H transfer to the surface, BH2OC(CH3)(CHC(CH3)(O))* → BHOC(CH3)(CHC(CH3)(O))* + H*, on Ru(10-11) by harmonic transition-state theory on r²SCAN+rVV10//rev-vdW-DF2 (remark: the same calculation in rev-vdW-DF2 missed its lab check on barriers; further bonds break past the saddle) => log10 of the forward rate constant in s⁻¹ (200 °C) 13.0, log10 of the forward rate constant in s⁻¹ (300 °C) 13.1, log10 of the forward rate constant in s⁻¹ (400 °C) 13.1, log10 of the backward rate constant in s⁻¹ (300 °C, per site at unit coverages) 8.7, log10 of the reaction probability per collision from the gas (300 °C) 0.0
surface reaction CH3O_ads → HCHO_ads + H_ads on single-crystal Mo(111) by harmonic transition-state theory on optB88-vdW//rev-vdW-DF2 (remark: the same calculation in rev-vdW-DF2 missed its lab check on barriers) => log10 of the forward rate constant in s⁻¹ (200 °C) 6.0, log10 of the forward rate constant in s⁻¹ (300 °C) 7.0, log10 of the forward rate constant in s⁻¹ (400 °C) 7.8, log10 of the backward rate constant in s⁻¹ (300 °C, per site at unit coverages) 5.6
surface reaction CH2CHCCH2_ads → CH2CCHCH_ads + H_ads on single-crystal Rh(111) by harmonic transition-state theory on RPBE//rev-vdW-DF2 => log10 of the forward rate constant in s⁻¹ (200 °C) 8.0, log10 of the forward rate constant in s⁻¹ (300 °C) 8.9, log10 of the forward rate constant in s⁻¹ (400 °C) 9.5, log10 of the backward rate constant in s⁻¹ (300 °C, per site at unit coverages) 8.2
IrCl3* + B* → IrCl2* + BCl* step on the (111) surface of Ir by harmonic transition-state theory on optB88-vdW//rev-vdW-DF2 (remark: the same calculation in rev-vdW-DF2 missed its lab check on barriers) => log10 of the forward rate constant in s⁻¹ (200 °C, per site at unit coverages) 6.8, log10 of the forward rate constant in s⁻¹ (300 °C, per site at unit coverages) 7.8, log10 of the forward rate constant in s⁻¹ (400 °C, per site at unit coverages) 8.6
*(CH3)3CNH → *(CH3)3CN + *H on t-MoSi2(112) (tetragonal phase, Si-terminated) by harmonic transition-state theory on RPBE//rev-vdW-DF2 => log10 of the forward rate constant in s⁻¹ (200 °C) -5.7, log10 of the forward rate constant in s⁻¹ (300 °C) -2.5, log10 of the forward rate constant in s⁻¹ (400 °C) -0.3, log10 of the backward rate constant in s⁻¹ (300 °C, per site at unit coverages) -0.3
SiCl3CH2CHCH2* → CH2CHCH2* + SiCl3* step on Si-terminated RhSi(011), MnP prototype, with b < a < c by harmonic transition-state theory on rev-vdW-DF2 (remark: this method missed its lab check on barriers) => log10 of the forward rate constant in s⁻¹ (200 °C) 0.7, log10 of the forward rate constant in s⁻¹ (300 °C) 3.0, log10 of the forward rate constant in s⁻¹ (400 °C) 4.7, log10 of the backward rate constant in s⁻¹ (300 °C, per site at unit coverages) -4.9, log10 of the reaction probability per collision from the gas (300 °C) -7.1
the reaction Al(C2H5)3Br* → Al(C2H5)3* + Br* on Al-terminated Al3Ti(110) by harmonic transition-state theory on r²SCAN+rVV10//rev-vdW-DF2 (remark: the same calculation in rev-vdW-DF2 missed its lab check on barriers; a reactant or product has no intact minimum) => log10 of the forward rate constant in s⁻¹ (200 °C) 8.5, log10 of the forward rate constant in s⁻¹ (300 °C) 9.3, log10 of the forward rate constant in s⁻¹ (400 °C) 9.9
the reaction Mo(N(CH3)2)(NH2)* + H* → Mo(NH2)* + HN(CH3)2* on Mo/N-terminated β-Mo2N(001) by harmonic transition-state theory on optB88-vdW//rev-vdW-DF2 (remark: the same calculation in rev-vdW-DF2 missed its lab check on barriers; the saddle is only one stage's, and another may be higher; DFT didn't follow the whole path) => log10 of the forward rate constant in s⁻¹ (200 °C, per site at unit coverages) -5.6, log10 of the forward rate constant in s⁻¹ (300 °C, per site at unit coverages) -2.3, log10 of the forward rate constant in s⁻¹ (400 °C, per site at unit coverages) 0.1, log10 of the backward rate constant in s⁻¹ (300 °C, per site at unit coverages) 8.3